DFT results

CaCu4Al (Cmmm) was studied in r²SCAN, where its width of the hyperbolic range of photon energy equals 0.00 eV, its chroma C* equals 15, its lightness L* equals 88, its redness a* equals 0.00, its yellowness b* equals 15 and its least plasma energy over polarisations equals 5.59 eV.
Within GGA-PBEsol, KZr3C2O2 (R-3m) is found to have a theoretical band gap of 0.00 eV.
Within optB86b-vdW, trigonal Na2Ca2N (P-3m1, no. 164) is found to have a volume of 28.1 Å³/atom.
Li2CuSi (F-43m) was studied in GGA-PBEsol, where its density equals 3.65 g/cm³ and its states at Fermi level equals 0.25 per eV per atom.
orthorhombic CaNiGa2 (Cmcm, no. 63) was studied in r²SCAN, where its width of the hyperbolic range of photon energy equals 0.00 eV, its chroma C* equals 6, its lightness L* equals 74, its redness a* equals 6, its yellowness b* equals 2 and its least plasma energy over polarisations equals 3.86 eV.
Within G₀W₀@r²SCAN, monoclinic Na2TiO3 (C2/c, no. 15) (gap: G0W0) is found to have a theoretical least direct gap by G0W0, before the exciton of 6.34 eV.
tetragonal Mg2PdIn2 (P4mm, no. 99) was studied in r²SCAN, where its energy of formation equals -0.35 eV/atom.
hexagonal YReC2 (P63/mmc, no. 194) was studied in r²SCAN, where its volume equals 12.1 Å³/atom.